HSE06 ΔSCF on r²SCAN geometries gives C on O's site next to Ga on Zr's site in monoclinic ZrO2 [P21/c] (charge -3, on the O site with 4 Zr at 2.15 to 2.27 Å, atom: Ga with 3 O at 1.90 to 2.06 Å and 1 C at 1.95 Å, part of the defect) (remark: such values missed their lab check, which had only other elements) a ΔEB(Ga 2p) relative to Ga_Zr (q = -1) of -1.20 eV.
r²SCAN predicts that an O atom (bonded to 1 Ga and 2 Zn; 2.39 Å from the defect) at an O vacancy with one H 3.7 Å away (charge -1; as H on metal; the missing O was bonded to 2 Ga and 1 Zn; the metals nearest to the vacant site are Zn at 1.4 Å, In at 1.9 Å, Zn at 2.3 Å, Ga at 3.0 Å and Zn at 3.3 Å) in amorphous 1:1:2 indium-gallium-zinc oxide (remark: not checked against measurements; a learned potential made the glass; metals trap two of the electrons, and in HSE06 such forms are almost never as stable as charge +1; without the cell's charged background, about 0.2 eV higher per unit of positive charge; with the core hole its sign may differ) has an initial-state O 1s core-level shift (CLS) from the mean O binding energy in the defect-free film of -0.52 eV and an O 1s BE shift (initial state only, same atom, defective minus pristine) of 0.21 eV.
dielectric-dependent range-separated hybrid r²SCAN predicts that Re on Mo's site beside O on Se's site in free-standing monolayer 2H-MoSe2 (remark: such values missed their lab check) has a (+1/0) charge transition level above the VBM of 1.41 eV, a donor ionization energy (+1/0) of 1.02 eV and an absolute (+1/0) transition level (vacuum level = 0) of -4.57 eV.
binary-encounter-Bethe (BEB) theory on G0W0 levels//ωB97X-D3(BJ) gives gaseous InCl2(dmae) (name: dichloro(2-dimethylaminoethoxo)indium) (remark: this method missed its lab check) a maximum total electron-impact ionization cross section of 25.6 Å².
PBEsol ΔSCF on r²SCAN+rVV10 geometries predicts that a surface Cu atom (bonded to 9 Cu, and to Cl of the adsorbate; level with the adsorbate-free surface's top heavy atom; one of 9 alike) beside reacted BiCl3 (split into Bi (on Cu) and 3 × Cl (on Cu)) on pristine Cu(111) (adsorption density 1.14 nm⁻²) (remark: its lab check passed, but had no case like this; other products may be lower) has a Cu 2p3/2 binding energy (referenced to the Fermi level, calibrated to one measured line) of 932.64 eV and a binding energy offset of the copper 2p3/2 photoemission peak from the substrate's own peak of -0.17 eV.
r²SCAN+rVV10 gives a surface Co atom (bonded to 7 Si, and to Si of the adsorbate; 0.6 Å below the adsorbate-free surface's top heavy atom) beside reacted SiI4 (split into I2Si (on Co and Si) and 2 × I (on Co and Si)) on adsorbate-free (111) surface of CoSi2 with Si/Co/Si as its top three atomic layers (adsorption density 0.91 nm⁻²) (remark: other products may be lower) a shortest Co–Si bond length of 2.22 Å, a length of the longest cobalt–silicon bond of 2.38 Å and a cobalt–silicon bond distance to the adsorbate of 2.19 Å.
RPBE//rev-vdW-DF2 predicts that CH3CH(CH3)OH* → CH3C(CH3)OH* + H* on Cp-precovered Rh(111) (1.9 Cp/nm²) (1.57 nm² surface supercell) (remark: any barrier to entering the layer is left out) has a TS energy vs. gas-phase reactant of 1.32 eV.
TASK predicts that an In vacancy near the heterointerface of In0.5Ga0.5As grown pseudomorphically on InP(001) (8.1 Å into the In0.5Ga0.5As from interface 1, site bonded to 4 As) (remark: one site in one model; the defect moves or rebonds away from this site; the same calculation in HSE06 missed its lab check) has a defect effective U parameter centered on charge state -1 of 0.48 eV.